We ran first-order quasi-harmonic phonons in HSE06 (with r2SCAN's k-mesh correction) on Cu$_2$ZnSiS$_4$ (space group #31) and found that its HSE06 maximum directional coefficient of thermal expansion at 300 K is 14.9 10⁻⁶/K.
When 3C-GaP is calculated with first-order quasi-harmonic phonons in HSE06 (with r2SCAN's k-mesh correction), the HSE06 maximum directional coefficient of thermal expansion at 300 K is 4.9 10⁻⁶/K.